Compound & System & Theory & Remark & Result \\
\hline
amorphous In-Ga-Zn-O (In:Ga:Zn = 1:3:2) & In atom (bonded to 5 O; to 6 O without the defect; 2.25 Å from the defect) at an O vacancy (charge +2; the missing O was bonded to 1 In and 2 Ga; nearest metals In at 2.2 Å, Ga at 2.4 Å, Ga at 2.8 Å, Ga at 2.9 Å and Zn at 3.0 Å) & HSE06 on r2SCAN geometries & such values missed their lab check, which had only other elements; a learned potential made the glass & ¹¹⁵In quadrupole coupling C_Q (eQV_zz/h) -271 MHz \\
amorphous In-Ga-Zn oxide (In:Ga:Zn = 1:3:6) & In atom (bonded to 5 O; 3.73 Å from the defect) at an O vacancy (charge +2; the missing O was bonded to 3 In and 1 Zn; nearest metals Zn at 2.4 Å, In at 2.4 Å, In at 2.5 Å, In at 2.7 Å and In at 2.9 Å) & r²SCAN & such values missed their lab check, which had only other elements; a learned potential made the glass; includes a lasting rearrangement of the glass & ¹¹⁵In quadrupole coupling C_Q (eQV_zz/h) -178 MHz; EFG asymmetry parameter η 0.83 \\
amorphous In-Ga-Zn-O (In:Ga:Zn = 5:1:3) & In atom (bonded to 5 O at 2.07 to 2.15 Å), undefected host, quenched structure no. 5 & r²SCAN & such values missed their lab check, which had only other elements; a learned potential made the glass & ¹¹⁵In quadrupole coupling C_Q (eQV_zz/h) 202 MHz; EFG asymmetry parameter η 0.65 \\
amorphous In-Ga oxide (In:Ga = 3:1) & In atom (bonded to 5 O; 3.71 Å from the defect) at interstitial H (charge -1; as H on metal; nearest metals In at 1.8 Å, In at 2.1 Å, In at 2.8 Å, In at 2.9 Å and In at 3.5 Å) & HSE06 on r2SCAN geometries & such values missed their lab check, which had only other elements; a learned potential made the glass; usually not the lowest form at this charge & ¹¹⁵In quadrupole coupling C_Q (eQV_zz/h) -120 MHz \\
amorphous In-Zn-O with In:Zn = 2:1 & In atom (bonded to 5 O and 1 H; to 6 O without the defect; 1.96 Å from the defect) at interstitial H (charge -1; as H on metal; nearest metals In at 1.8 Å, In at 2.0 Å, Zn at 2.9 Å, Zn at 3.1 Å and In at 3.4 Å) & HSE06 on r2SCAN geometries & such values missed their lab check, which had only other elements; a learned potential made the glass; usually not the lowest form at this charge & ¹¹⁵In quadrupole coupling C_Q (eQV_zz/h) -126 MHz \\
amorphous In-Zn-O with In:Zn = 1:5 & In atom (bonded to 5 O; 3.41 Å from the defect) at interstitial H (charge -1; as a hydroxyl; nearest metals Zn at 2.0 Å, Zn at 2.3 Å, Zn at 2.5 Å, Zn at 2.5 Å and Zn at 2.8 Å) & LAK on r2SCAN geometries & such values missed their lab check, which had only other elements; a learned potential made the glass; it may ionize in a larger cell; metals trap two of the electrons, and in HSE06 such forms are almost never as stable as charge +1 & ¹¹⁵In quadrupole coupling C_Q (eQV_zz/h) -124 MHz \\
amorphous In-Zn oxide (In:Zn = 5:1) & In atom (bonded to 5 O; 2.91 Å from the defect) at interstitial H (charge -1; as a hydroxyl; nearest metals In at 2.5 Å, In at 2.6 Å, In at 2.6 Å, In at 2.8 Å and In at 2.9 Å) & HSE06 on r2SCAN geometries & such values missed their lab check, which had only other elements; a learned potential made the glass; it may ionize in a larger cell; metals trap two of the electrons, and in HSE06 such forms are almost never as stable as charge +1 & ¹¹⁵In quadrupole coupling C_Q (eQV_zz/h) 207 MHz \\
amorphous In-Ga-Zn-O (In:Ga:Zn = 3:1:1) & In atom (neighbours O at 2.09, 2.26, 2.27, 2.29, 2.31 and 2.34 Å; nearest metal Ga at 3.08 Å; 3.84 Å from the defect) at an O vacancy (charge +2; the missing O was bonded to 2 In and 1 Ga; nearest metals Ga at 1.8 Å, In at 2.0 Å, In at 2.5 Å, In at 3.4 Å and Zn at 3.5 Å) & HSE06 on r2SCAN geometries & such values missed their lab check, which had only other elements; a learned potential made the glass; includes a lasting rearrangement of the glass; the sign means little, as η is near 1 & ¹¹⁵In quadrupole coupling C_Q (eQV_zz/h) 178 MHz; EFG asymmetry parameter η 0.89 \\
amorphous In-Ga-Zn-O (In:Ga:Zn = 2:1:3) & In atom (neighbours O at 2.08, 2.25, 2.26, 2.27 and 2.29 Å; H at 1.97 Å; nearest metal Zn at 2.91 Å; 1.97 Å from the defect) at an O vacancy holding one H (charge -1; as H on metal; the missing O was bonded to 3 In and 1 Zn; nearest metals In at 2.0 Å, In at 2.1 Å, Zn at 2.4 Å, Zn at 3.2 Å and Zn at 3.2 Å) & HSE06 on r2SCAN geometries & such values missed their lab check, which had only other elements; a learned potential made the glass; it may ionize in a larger cell; metals trap two of the electrons, and in HSE06 such forms are almost never as stable as charge +1; includes a lasting rearrangement of the glass & ¹¹⁵In quadrupole coupling C_Q (eQV_zz/h) -162 MHz; EFG asymmetry parameter η 0.26 \\
amorphous In-Ga-Zn-O (In:Ga:Zn = 3:1:2) & In atom (bonded to 7 O; to 6 O without the defect; 3.12 Å from the defect) at interstitial H (charge -1; as a hydroxyl; nearest metals Zn at 2.6 Å, In at 2.8 Å, Ga at 2.8 Å, In at 2.8 Å and Zn at 2.9 Å) & r²SCAN & such values missed their lab check, which had only other elements; a learned potential made the glass; it may ionize in a larger cell; metals trap two of the electrons, and in HSE06 such forms are almost never as stable as charge +1; the sign means little, as η is near 1 & ¹¹⁵In quadrupole coupling C_Q (eQV_zz/h) 210 MHz; EFG asymmetry parameter η 0.98 \\
amorphous In-Ga-Zn-O (In:Ga:Zn = 2:3:1) & In atom (with a share of the trapped electrons; neighbours O at 2.17, 2.17, 2.18 and 2.34 Å; nearest metal In at 2.80 Å; 4.26 Å from the defect) at an O vacancy holding one H (charge -1; as H on metal; the missing O was bonded to 3 In and 1 Ga; nearest metals Ga at 2.0 Å, In at 2.3 Å, In at 2.3 Å, In at 2.4 Å and Ga at 2.8 Å) & LAK on r2SCAN geometries & such values missed their lab check, which had only other elements; a learned potential made the glass; it may ionize in a larger cell; metals trap two of the electrons, and in HSE06 such forms are almost never as stable as charge +1; includes a lasting rearrangement of the glass & ¹¹⁵In quadrupole coupling C_Q (eQV_zz/h) -230 MHz; EFG asymmetry parameter η 0.59 \\
amorphous In-Ga-Zn oxide (In:Ga:Zn = 4:2:3) & In atom (bonded to 6 O; 3.71 Å from the defect) at an O vacancy with one H 3.5 Å away (charge -1; as H on metal; the missing O was bonded to 3 In and 1 Zn; the metals nearest to the vacant site are In at 1.9 Å, In at 2.2 Å, In at 2.2 Å, In at 2.4 Å and Zn at 2.9 Å) & r²SCAN & such values missed their lab check, which had only other elements; a learned potential made the glass; it may ionize in a larger cell; metals trap two of the electrons, and in HSE06 such forms are almost never as stable as charge +1 & ¹¹⁵In quadrupole coupling C_Q (eQV_zz/h) 63 MHz; EFG asymmetry parameter η 0.47 \\
amorphous InGaZnO4 & In atom (neighbours O at 2.06, 2.08, 2.11, 2.18 and 2.18 Å; nearest metal Zn at 3.24 Å; 2.16 Å from the defect) at an O vacancy (charge +2; the missing O was bonded to 2 In and 2 Ga; nearest metals In at 2.2 Å, Ga at 2.3 Å, Ga at 2.4 Å, In at 2.7 Å and Ga at 3.3 Å) & HSE06 on r2SCAN geometries & such values missed their lab check, which had only other elements; a learned potential made the glass & ¹¹⁵In quadrupole coupling C_Q (eQV_zz/h) 217 MHz; EFG asymmetry parameter η 0.87 \\
amorphous In-Ga-O with In:Ga = 2:1 & In atom (bonded to 6 O at 2.14 to 2.32 Å), undefected host, quenched structure no. 7 & HSE06 on r2SCAN geometries & such values missed their lab check, which had only other elements; a learned potential made the glass; the sign means little, as η is near 1 & ¹¹⁵In quadrupole coupling C_Q (eQV_zz/h) 141 MHz \\
amorphous In-Ga-Zn-O (In:Ga:Zn = 2:1:1) & In atom (neighbours O at 2.10, 2.14, 2.15, 2.16 and 2.17 Å; nearest metal Zn at 3.14 Å; 3.8 Å from the defect) at interstitial H (charge +1; as a hydroxyl; nearest metals Zn at 2.5 Å, In at 2.6 Å, Zn at 2.7 Å, Ga at 2.9 Å and Zn at 2.9 Å) & LAK on r2SCAN geometries & such values missed their lab check, which had only other elements; a learned potential made the glass; includes a lasting rearrangement of the glass & ¹¹⁵In quadrupole coupling C_Q (eQV_zz/h) 166 MHz; EFG asymmetry parameter η 0.61 \\
amorphous In-Zn-O with In:Zn = 1:2 & In atom (bonded to 5 O; 3.12 Å from the defect) at an O vacancy holding one H (charge -1; as H on metal; the missing O was bonded to 2 In and 2 Zn; nearest metals In at 1.9 Å, Zn at 2.1 Å, Zn at 2.1 Å, In at 2.2 Å and Zn at 3.5 Å) & r²SCAN & such values missed their lab check, which had only other elements; a learned potential made the glass; it may ionize in a larger cell; metals trap two of the electrons, and in HSE06 such forms are almost never as stable as charge +1 & ¹¹⁵In quadrupole coupling C_Q (eQV_zz/h) 136 MHz; EFG asymmetry parameter η 0.19 \\
amorphous In-Ga-Zn-O (In:Ga:Zn = 4:1:1) & In atom (bonded to 5 O; 3.30 Å from the defect) at interstitial H (charge -1; as a hydroxyl; nearest metals In at 2.6 Å, In at 2.7 Å, In at 2.8 Å, Zn at 3.2 Å and In at 3.2 Å) & r²SCAN & such values missed their lab check, which had only other elements; a learned potential made the glass; it may ionize in a larger cell; metals trap two of the electrons, and in HSE06 such forms are almost never as stable as charge +1 & ¹¹⁵In quadrupole coupling C_Q (eQV_zz/h) 328 MHz; EFG asymmetry parameter η 0.64 \\
amorphous In-Ga-O with In:Ga = 1:5 & In atom (bonded to 6 O; 3.39 Å from the defect) at an O vacancy holding one H (charge -1; as H on metal; the missing O was bonded to 4 Ga; nearest metals Ga at 1.4 Å, Ga at 1.8 Å, Ga at 2.3 Å, Ga at 2.5 Å and Ga at 3.3 Å) & r²SCAN & such values missed their lab check, which had only other elements; a learned potential made the glass; it may ionize in a larger cell; metals trap two of the electrons, and in HSE06 such forms are almost never as stable as charge +1 & ¹¹⁵In quadrupole coupling C_Q (eQV_zz/h) -180 MHz; EFG asymmetry parameter η 0.56 \\
amorphous In-Ga-O with In:Ga = 1:1 & In atom (bonded to 5 O; 2.80 Å from the defect) at an O vacancy (charge +2; the missing O was bonded to 3 In and 1 Ga; nearest metals In at 2.3 Å, Ga at 2.4 Å, In at 2.6 Å, In at 2.8 Å and In at 3.8 Å) & HSE06 on r2SCAN geometries & such values missed their lab check, which had only other elements; a learned potential made the glass; the sign means little, as η is near 1 & ¹¹⁵In quadrupole coupling C_Q (eQV_zz/h) 471 MHz \\
amorphous In-Ga-Zn-O (In:Ga:Zn = 10:1:1) & In atom (bonded to 5 O; 3.06 Å from the defect) at interstitial H (charge -1; as H on metal; nearest metals In at 1.7 Å, In at 2.0 Å, In at 3.1 Å, In at 3.5 Å and Ga at 3.7 Å) & HSE06 on r2SCAN geometries & such values missed their lab check, which had only other elements; a learned potential made the glass; usually not the lowest form at this charge & ¹¹⁵In quadrupole coupling C_Q (eQV_zz/h) 346 MHz \\
amorphous In-Zn-O with In:Zn = 1:3 & In atom (bonded to 5 O; 2.96 Å from the defect) at interstitial H (charge +1; as a hydroxyl; nearest metals Zn at 2.4 Å, Zn at 2.4 Å, Zn at 2.5 Å, Zn at 2.5 Å and In at 3.0 Å) & LAK on r2SCAN geometries & such values missed their lab check, which had only other elements; a learned potential made the glass; includes a lasting rearrangement of the glass & ¹¹⁵In quadrupole coupling C_Q (eQV_zz/h) -275 MHz \\
amorphous In-Ga-Zn-O (In:Ga:Zn = 1:2:1) & In atom (bonded to 5 O; 3.01 Å from the defect) at interstitial H (charge -1; as H on metal; nearest metals Ga at 1.6 Å, Zn at 2.6 Å, Ga at 2.8 Å, Zn at 2.9 Å and In at 3.0 Å) & HSE06 on r2SCAN geometries & such values missed their lab check, which had only other elements; a learned potential made the glass; usually not the lowest form at this charge; includes a lasting rearrangement of the glass & ¹¹⁵In quadrupole coupling C_Q (eQV_zz/h) 468 MHz \\
amorphous In-Ga-Zn-O (In:Ga:Zn = 1:1:4) & In atom (neighbours O at 2.03, 2.15, 2.19 and 2.25 Å; H at 1.78 Å; nearest metal Zn at 3.00 Å; 1.78 Å from the defect) at an O vacancy holding two H (charge 0; as two H on metals; the missing O was bonded to 1 In, 1 Ga and 2 Zn; nearest metals Ga at 1.8 Å, Zn at 2.1 Å, In at 2.4 Å, Zn at 2.6 Å and Ga at 3.3 Å) & r²SCAN & such values missed their lab check, which had only other elements; a learned potential made the glass & ¹¹⁵In quadrupole coupling C_Q (eQV_zz/h) -410 MHz; EFG asymmetry parameter η 0.82 \\
amorphous In-Ga-Zn-O (In:Ga:Zn = 3:2:1) & In atom (bonded to 6 O at 2.08 to 2.31 Å), undefected host, quenched structure no. 5 & r²SCAN & such values missed their lab check, which had only other elements; a learned potential made the glass & ¹¹⁵In quadrupole coupling C_Q (eQV_zz/h) 232 MHz; EFG asymmetry parameter η 0.48 \\